{"compound": "an O vacancy in amorphous In-Ga-Zn oxide (In:Ga:Zn = 10:1:1)", "system": "Fermi level at the conduction band minimum, against ½O2", "method": "HSE06 (relaxed in HSE06)", "remark": "a learned potential made the glass; not checked against measurements", "site-to-site variation (standard deviation) of ΔHf for the defect with charge +2 [eV]": 0.66}
{"compound": "gaseous RuO2F", "system": "name: fluorodioxoruthenium", "method": "r2SCAN-D4//ωB97X-D3(BJ)", "remark": "not checked against measurements; the double hybrid and the other functionals disagree", "vertical IE [eV]": 10.57}
{"compound": "Ru (0001), bare", "system": "reaction [C2H3O2]* + Ru(C6H6)(chd) → [C2H3O2]Ru(C6H6)* + chd (Ru(C6H6)(chd) = (benzene)(1,3-cyclohexadiene)ruthenium) at a full inhibitor layer of acetic acid (bound by AcOH → C2H3O2* + ½ H2; 7.6 per nm²), less one molecule per cell,, 1.57 nm² cell", "method": "optB88-vdW//r2SCAN+rVV10", "remark": "not checked against measurements", "ΔE, separated reactants → separated products [eV]": 2.41}
{"compound": "adsorbed CH₂CCH₂ on Si-terminated tetragonal WSi₂(112)", "method": "detailed balance with unit sticking on rev-vdW-DF2", "remark": "this method missed its lab check on binding energies", "desorption rate constant at 200 °C, log10(k/s⁻¹)": -2.8, "desorption rate constant at 300 °C, log10(k/s⁻¹)": 0.8, "desorption rate constant at 400 °C, log10(k/s⁻¹)": 3.3}
{"compound": "transition state of the gas-phase reaction HfCpCl3 + Si(OCH3)(OSiH3)3 → Hf(CH3O)Cl3 + Si(OSiH3)3(cyclo[CHCHCHCHCH])", "system": "singlet path; second reactant: a molecular model of a methoxy group; surface modeled: silica", "method": "ωB97X-D3(BJ)", "remark": "another of the model's groups binds in the highest saddle, which may lie too low", "r(Si–C) for the bond being formed [angstrom]": 2.22, "Mayer's bond order for the nascent silicon-carbon bond": 0.53}
{"compound": "gas-phase dissociative electron attachment e⁻ + Ta(NtBu)(NMe2) → Ta(NMe2) + NtBu⁻", "method": "r2SCAN-D4//ωB97X-D3(BJ)", "remark": "not checked against measurements", "thermochemical threshold at 0 K [eV]": 5.48}
{"compound": "V_O near the interfaces of a HfO₂/SiO₂ bilayer on Si(001)", "system": "1.1 Å into the amorphous HfO2 from interface 2, the first interface of SiO2 with HfO2, at a site bonded to 3 Hf", "method": "HSE", "remark": "one site in one model; this method missed its lab check", "isotropic HFCC (177Hf) of the atom with the largest spin population, charge state +1 [MHz]": 139.9}
{"compound": "gas-phase reaction [InH2Br]2 → 2 InH2Br", "method": "a collision-limit estimate on PBE0-D3(BJ)", "remark": "not checked against measurements", "common logarithm of an upper bound on the high-pressure-limit rate constant in s⁻¹ at 200 °C": 4.4, "common logarithm of an upper bound on the high-pressure-limit rate constant in s⁻¹ at 300 °C": 6.7, "common logarithm of an upper bound on the high-pressure-limit rate constant in s⁻¹ at 400 °C": 8.3}
{"compound": "amorphous In-Ga-Zn oxide (In:Ga:Zn = 4:2:3)", "system": "In atom (with a share of the trapped electrons; neighbours O at 2.13, 2.23, 2.25 and 2.27 Å; nearest metal Zn at 2.78 Å; 1.54 Å from the defect) at an O vacancy holding one H (charge -1; as H on metal; the missing O was bonded to 2 In and 2 Ga; nearest metals In at 1.5 Å, Zn at 1.7 Å, In at 2.3 Å, Ga at 2.8 Å and Ga at 3.7 Å)", "method": "LAK ΔSCF on r2SCAN geometries", "remark": "not checked against measurements; a learned potential made the glass; metals trap two of the electrons, and in HSE06 such forms are almost never as stable as charge +1; without the cell's charged background, about 0.2 eV higher per unit of positive charge", "ΔEB(In 3d) with respect to the pristine-film In average [eV]": 0.06}
{"compound": "3C-silicon carbide", "space_group": "No. 216", "system": "Al-on-Si substitution, in its lowest form at each charge", "method": "r²SCAN", "remark": "not checked against measurements", "Ω_rel at q = 0 [Å3]": 3.6, "dE_f/dε for biaxial strain in the (001) plane, tension positive, q = 0 [meV/%]": -69, "lowest slope of formation energy vs. tensile strain among defect orientations, uniaxial stress along [110], charge 0 [meV/%]": -60, "strain derivative of the defect formation energy for uniaxial stress along [110] (tensile strain positive), charge state 0, maximum over defect orientations [meV/%]": -13}
{"compound": "amorphous InGaZnO4 with 6.9 OH per nm²", "system": "O atom (bonded to C, and to Ga of the surface) of intact adsorbed CO2, coverage 0.86 per nm²", "method": "r2SCAN ΔSCF on r2SCAN+rVV10 geometries", "remark": "not checked against measurements; one small patch, and a learned potential made the glass; the surface is metastable, as it has a lower form; at best metastable, as a reacted form is lower; a bond of the surface opens", "O 1s CLS vs. C-bonded O in gas-phase CO₂ [eV]": -4.69, "initial-state contribution to the oxygen 1s chemical shift from oxygen bonded to carbon in CO₂ vapour [eV]": -2.28, "final-state contribution to the O 1s core-level shift relative to O bonded to C in gas-phase CO₂ [eV]": -2.41}
{"compound": "BCl₃ on θ-TaN(0001) with a full NH layer in place of the next N layer", "system": "coverage 1.12 per nm², intact", "method": "rev-vdW-DF2", "remark": "not checked against measurements; an idealized termination; a bond of the surface opens", "adsorption energy (negative if bound) [eV]": -0.83}
{"compound": "SiFN(CH₃)₂/IrSi(011), Si-terminated, axes b < a < c", "method": "rev-vdW-DF2", "d(N_ads–Si_surf), shortest [angstrom]": 1.96, "d(Si_ads–Ir_surf), shortest [angstrom]": 2.32, "shortest bond from adsorbate Si to surface Si [angstrom]": 2.79, "d(C–N) in the adsorbate [angstrom]": 1.49, "d(N–Si) in the adsorbate [angstrom]": 1.91, "d(Si–F) in the adsorbate [angstrom]": 1.62}
{"compound": "bare (111)-oriented iridium surface", "system": "surface Ir atom (bonded to 9 Ir, and to N of the adsorbate; 0.2 Å above the adsorbate-free surface's top heavy atom; one of 3 alike) beside intact adsorbed HfCp(NMe2)3, coverage 0.98 per nm²", "method": "r2SCAN on r2SCAN+rVV10 geometries", "ground-state QTAIM charge of Ir [e]": -0.01, "final-state Bader charge of Ir, including the core-hole charge [e]": -0.15}
{"compound": "LaRh₃B₂", "space_group": "No. 191", "system": "r2SCAN structure", "method": "HSE06 + Boltzmann transport with a constant mean free path", "remark": "the same calculation in r2SCAN missed its lab check; so anisotropic that a polycrystal's value can lie far from the mean", "single-band carrier concentration at 295 K from the absolute value of the mean RH [×10²² cm⁻³]": 1.37, "μ_Hall/ℓ (T = 295 K, MFP ℓ in nm) [cm² V⁻¹ s⁻¹]": 4.13}
{"compound": "SiMe3F adsorbed on hydroxylated α-Al2O3(0001), with 15.3 bridging OH per nm²", "system": "coverage 0.73 per nm², intact", "method": "r2SCAN+rVV10", "closest H···F hydrogen-bonding contact, surface O-H as donor [angstrom]": 2.07, "largest change in silicon-fluorine bond length on adsorption [angstrom]": 0.019}